Computed values

Compound	Symmetry	Functional	Result
tetragonal intermetallic ZrAg₂In	P4mm	DFT-PBEsol	formation energy -0.13 eV/atom
tetragonal lutetium tantalum niobium oxide Lu₂TaNbO₈	I4̄	DFT-PBEsol	static εr 24.4